| Compound | Symmetry | System | Functional | Remark | Result |
|---|---|---|---|---|---|
| Cr4AuGaC2 | P-6m2 | (11-20) surface, 4.3 Å film | DFT (PBEsol) | - | near-Fermi-level density of states (DOS, window half-width ≈ 0.2 eV) 0.867 states/eV per atom; spin polarization P close to the Fermi level 21.73 %; largest single-site spin moment (m_max) 0.870 μ_B |
| ScHf₂Zr₄(112̄0) surface | R3̄m | thickness t = 6.4 Å | r2SCAN meta-GGA | - | near-Fermi-level density of states (DOS, window half-width ≈ 0.2 eV) 1.034 states/eV per atom |
| AgSbSe₃ | C2/m | - | HSE06 hybrid DFT | - | near-Fermi-level density of states (DOS, window half-width ≈ 0.2 eV) 0.454 states/eV per atom |
| Y₃Pt₂Ni | - | (110)-oriented film, ≈12-Å-thick layer, film plane {110} in the underlying cubic frame | SG4 | - | near-Fermi-level density of states (DOS, window half-width ≈ 0.2 eV) 0.645 states/eV per atom |
| SrMgZn₂Si₂(112̄0) surface | P3̄m1 | thickness t = 6.3 Å | HSE06 hybrid DFT | - | near-Fermi-level density of states (DOS, window half-width ≈ 0.2 eV) 0.261 states/eV per atom |
| YRh₂As₂(100) surface | P4/nmm | thickness t = 8.3 Å | r2SCAN+SOC | - | near-Fermi-level density of states (DOS, window half-width ≈ 0.2 eV) 0.495 states/eV per atom |
| SrPd₂Si₂ | - | (100)-oriented film, thickness ≈ 8 Å, Pt substituted for the outermost Pd | r2SCAN meta-GGA | - | near-Fermi-level density of states (DOS, window half-width ≈ 0.2 eV) 0.404 states/eV per atom |
| LaPd5Al2 | I4/mmm | (100) surface, 6.2 Å film | r2SCAN meta-GGA | doubtful | near-Fermi-level density of states (DOS, window half-width ≈ 0.2 eV) 0.330 states/eV per atom |
| LaZr8 | I4/mmm | (001) surface, 9.0 Å film | r2SCAN+SOC | doubtful | near-Fermi-level density of states (DOS, window half-width ≈ 0.2 eV) 1.695 states/eV per atom |
| CaLaCo₄As₄(101) surface | P4/mmm | thickness t = 14.8 Å | vdW-DF2 | - | near-Fermi-level density of states (DOS, window half-width ≈ 0.2 eV) 0.642 states/eV per atom; spin polarization P close to the Fermi level 14.40 %; largest single-site spin moment (m_max) 0.679 μ_B |
| RhPdO₂ delafossite(101̄0) surface | - | thickness t = 4.4 Å | r2SCAN meta-GGA | - | near-Fermi-level density of states (DOS, window half-width ≈ 0.2 eV) 0.659 states/eV per atom |
| In2AlPAs2 | P-3m1 | (10-10) surface, 13.4 Å film | r2SCAN+SOC | - | near-Fermi-level density of states (DOS, window half-width ≈ 0.2 eV) 0.228 states/eV per atom |
| VZrCN(112̄0) surface | R3̄m | thickness t = 4.6 Å | HSE06 hybrid DFT | - | near-Fermi-level density of states (DOS, window half-width ≈ 0.2 eV) 0.271 states/eV per atom |
| LaBi₂Sb₂(010) surface | Cmcm | thickness t = 13.7 Å | DFT (PBEsol) | - | near-Fermi-level density of states (DOS, window half-width ≈ 0.2 eV) 0.716 states/eV per atom |
| MgNi₂Si₂ | - | (100)-oriented film, ≈11-Å-thick layer, indices in the ordered crystal's lattice basis | DFT (PBEsol) | - | near-Fermi-level density of states (DOS, window half-width ≈ 0.2 eV) 0.456 states/eV per atom |
| Sc₃ZnGa₃Ge₂(101̄0) surface | P6̄2m | thickness t = 5.9 Å | r2SCAN+D3(BJ) | - | near-Fermi-level density of states (DOS, window half-width ≈ 0.2 eV) 0.348 states/eV per atom |